Simulation summary

Compound & Symmetry & Functional & Remark & Result \\
\hline
HgIn$_4$P$_4$S & R3m, No. 160 & DFT-r2SCAN & - & formation energy -0.4 eV/atom \\
Pt2Mo-type VNi$_2$ & - & DFT (LDA) & - & density of states within about 0.2 eV of the Fermi level 0.864 states/eV per atom; mean Fermi velocity 3.484 10⁵ m/s \\
Ti$_4$N$_3$ & R$\bar{3}$m, No. 166 & DFT-PBEsol & - & density of states within about 0.2 eV of the Fermi level 0.579 states/eV per atom \\
PtZn$_7$ & Fm$\bar{3}$m, No. 225 & SevenNet-l3i5 (machine-learned potential) & - & formation energy -0.2 eV/atom \\
Ru$_2$Co$_2$Ni & I4mm, No. 107 & rVV10 & - & density of states within about 0.2 eV of the Fermi level 1.438 states/eV per atom; spin polarisation near the Fermi level 0.01 %; largest spin moment on one atom 0.513 μB \\
K$_3$TaSe$_3$Te & Cmc2$_1$, No. 36 & DFT (LDA) & doubtful: it includes the strain energy of another functional's geometry & formation energy -1.1 eV/atom \\
Ti$_6$CoPd & Pm$\bar{3}$, No. 200 & MACE-MPA-0 (machine-learned potential) & - & shear modulus (Hill average) 38.10 GPa; Young's modulus (Hill average) 104.4 GPa; elastic constant C11 177.2 GPa; elastic constant C12 112.8 GPa; elastic constant C44 42.61 GPa; Poisson's ratio (Hill average) 0.370 \\
Mn5Co & Amm2 & MEAM (force field) & without LO-TO splitting & highest zone-center phonon 241 cm-1 \\